Compound & Space group & System & Method & Remark & Result \\
\hline
GaN & P6₃mc & cleavage through a sheet of interstitial H in the (10-10) plane, WZ phase, H coverage of the plane 3.02 nm⁻² = 1 per 2 primitive surface cells, cell charge q = 0, interlayer distance at the cut 1.84 Å, both surfaces Ga–N terminated & r2SCAN & - & decohesion energy for complete rigid separation 3.163 J m⁻² \\
m-HfO₂ & - & Si substituting for Hf paired with W substituting for Hf (Si(Hf)–W(Hf)), charge -2, spin 1, about C1 symmetry, nucleus: Hf with 7 O at 2.07 to 2.22 Å, 3.16 Å from the atom with the most spin & r2SCAN on HSE06 geometries & may be spin-contaminated & Voronoi spin population of the atom 0.003 electrons \\
gaseous SnCl(NH2) & - & name: amidochlorotin & binary-encounter-Bethe (BEB) theory on Hartree-Fock orbitals with an ωB97M-V threshold & this method missed its lab check & peak electron-impact total ionization cross section (TICS) 9.83 Å² \\
zinc-blende ZnSe & F4̄3m & Au substituting for Zn (Au(Zn)), total magnetic moment 2 μB for q = +1 and 1 μB for q = 0 & r2SCAN & such values missed their lab check & ħΩ (charge +1, +1/0 configuration coordinate) 7 meV; relaxation energy in charge state 0, from the equilibrium geometry of charge state +1 0.12 eV; Huang-Rhys parameter for charge state 0, from the relaxed geometry of charge state +1 12; ħΩ (charge 0, +1/0 configuration coordinate) 7 meV; emission bandwidth at 0 K for electron capture by a center of charge +1 0.11 eV \\
bare (111) facet of bixbyite-structured Y₂O₃ & - & reaction Y* + SnCl4(g) → [1 Sn in Y's place, with 1 Cl adsorbed]* + YCl3(g) at a top Y atom (originally bonded to 5 O), 1.94 nm² slab cell & HSE06-D3(BJ)//r2SCAN+rVV10 & not checked against measurements & conversion energy ΔE_conv -0.57 eV \\
TiN & Fm-3m & cleavage through a sheet of interstitial C in the (100) plane, 2.79 C per nm² or 1 per 4 primitive cells of the plane, neutral cell, cut between atomic planes 2.12 Å apart, with Ti and N outermost on both sides & r2SCAN & - & rigid decohesion energy at an opening of 2.2 Å 2.614 J m⁻²; decohesion energy for complete rigid separation 2.813 J m⁻² \\
gaseous RuH(hfac)(CO)2 & - & name: dicarbonyl(hexafluoroacetylacetonato)hydridoruthenium & G0W0@ωB97X-D3(BJ)//ωB97X-D3(BJ) & not checked against measurements & binding energy of occupied level 19, counted from the highest, with levels of like energy grouped 17.3 eV; binding energy of occupied level 20, counted from the highest, with levels of like energy grouped 17.7 eV; binding energy of occupied level 21, counted from the highest, with levels of like energy grouped 18.6 eV; binding energy of occupied level 22, counted from the highest, with levels of like energy grouped 18.8 eV; binding energy of occupied level 23, counted from the highest, with levels of like energy grouped 19.5 eV; binding energy of occupied level 24, counted from the highest, with levels of like energy grouped 20.6 eV \\
elementary step AlH(CH₃)* → Al(CH₃)* + H* at the Al/Ru-terminated (110) surface of RuAl & - & - & harmonic transition-state theory on RPBE//rev-vdW-DF2 & - & log10(k1/s⁻¹), forward step, T = 200 °C 11.8; log10(k1/s⁻¹), forward step, T = 300 °C 12.1; log10(k1/s⁻¹), forward step, T = 400 °C 12.3 \\
hydroxylated rutile SnO2(110), with 4.7 terminal OH and 4.7 bridging OH per nm² & - & O atom (in HO2; bonded to H and O; accepting an H bond from O, donating an H bond to O) of the adsorbed product of the step OH* + H2O2 → OOH* + H2O, coverage 0.78 per nm² & r2SCAN+rVV10 & the product may have lower forms & O–H bond length 0.99 Å; length of the O–O bond 1.45 Å; H···A contact length of the accepted hydrogen bond (D = O) 1.63 Å; H···acceptor distance of the hydrogen bond donated to O 1.80 Å; z coordinate relative to the highest non-hydrogen atom of the slab without adsorbate 0.7 Å \\
reaction Ti(N(CH3)2)2Cl2* → Ti(N(CH3)2)2Cl* + Cl* on Si-terminated C54-TiSi2(111) precovered with 8.8 Si per nm² & - & slab cell with a surface area of 1.36 nm² & r2SCAN+rVV10//rev-vdW-DF2 & the same calculation in rev-vdW-DF2 missed its lab check on clean surfaces' barriers; DFT didn't follow the whole path; it binds differently on the clean surface & difference in gas-referenced transition-state energy between the covered and clean surfaces (covered − clean) 0.61 eV \\
Ta & Im3̄m & dissolved Ga & optB86b-vdW on r2SCAN geometries & the same calculation in r2SCAN missed its lab check on differences between solutes & activation energy for vacancy-mediated diffusion at equilibrium, referenced to the most stable site 3.64 eV \\
Mo interstitial in a-La₂Si₂O₇ & - & q = +2, midgap Fermi level, mean over the most stable site in each supercell & DD-PBE0 on r2SCAN geometries & not checked against measurements; a learned potential made the glass & solution energy relative to a free molybdenum atom -4.19 eV \\